Computed values

* Si3N4 on polar-face GaN, N atom (bonded to 4 Si at 1.85 to 2.07 Å; 3.2 Å from the defect's centre; 5.5 Å into the amorphous Si3N4 from the interface at the N face (000-1) of GaN) at an N vacancy (charge +3; 3.7 Å into the amorphous Si3N4 from the interface at the Ga face (0001) of GaN) in a stack: HSE06 ΔSCF (remark: atoms' shifts narrowly missed their lab check; one small model of the interface; includes a wider rearrangement of the stack; a bond of the stack has broken; a lower structure may be missing) core-level N 1s binding-energy shift (relative to the same atom without the defect) 2.27 eV
* amorphous ternary oxide containing indium and gallium in a mole ratio of 1 to 2, Ga atom (with a share of the trapped electrons; neighbours O at 1.84, 1.89 and 2.00 Å; nearest metal Ga at 2.47 Å; 1.57 Å from the defect) at an O vacancy (charge 0; the missing O was bonded to 2 Ga; nearest metals Ga at 1.6 Å, Ga at 1.7 Å, Ga at 2.6 Å, In at 3.3 Å and In at 3.5 Å): r2SCAN (remark: not checked against measurements; a learned potential made the glass; with the core hole its sign may differ) initial-state Ga 1s binding-energy shift (relative to its element's mean in the defect-free film) 0.15 eV, initial-state Ga 1s binding-energy shift (relative to the same atom without the defect) 0.55 eV
* bare zinc-blende ZnS(110), etch step XeF2(g) → F (on 1 Zn) + XeF (on 1 S) (XeF2 breaking its Xe-F bond), 1.22 nm² cell: transition-state theory on rev-vdW-DF2//r²SCAN+rVV10 (remark: not checked against measurements) log10 of the rate of crossing the barrier in s⁻¹ (from the gas at 1 Torr, per free site, 25 °C) 4.1, log10 of the rate of crossing the barrier in s⁻¹ (from the gas at 1 Torr, per free site, 250 °C) 3.2, log10 of the rate of crossing the barrier in s⁻¹ (from the gas at 1 Torr, per free site, 600 °C) 2.9, log10 of the rate constant of crossing the barrier in s⁻¹ (from the adsorbed state, 25 °C) 6.5, log10 of the rate constant of crossing the barrier in s⁻¹ (from the adsorbed state, 250 °C) 9.0, log10 of the rate constant of crossing the barrier in s⁻¹ (from the adsorbed state, 600 °C) 10.4
* SnO2 model cluster Sn(OH)F2-OSn(OH)3 at the second transition state of its tin–oxygen bond scission by HCl in aqueous medium, 3 further explicit waters, etchant at 1 mol/L, its parts already together, a path on which the metal first binds the new group; at this point: Sn-O breaks: B3LYP-D4/C-PCM Sn-O distance (bond to the leaving group) 3.181 Å, magnitude of the imaginary frequency 73 cm-1